DFT results

## Nd3TaO4Cl6 (No. 176)
r2SCAN+rVV10 results
formation enthalpy: -3.09 eV per atom

## CuNbO3 (Cmcm)
hybrid DFT (HSE06) results
formation enthalpy: -1.94 eV per atom

## TlSe-type TlInSe2
the study of doping limits (r2SCAN+rVV10, against HSE06's band edges) results
n-type pinning energy below the CBM: -0.22 eV

## Cs2SrBr4 (No. 139)
TDDFT on the F centre (PBE0, in an embedded cluster) results
TDDFT ⟨E_abs⟩ of the F center: 1.86 eV
lowest F-center absorption energy (TDDFT): 1.752 eV
splitting of the F-center band components at the TD-DFT level: 0.31 eV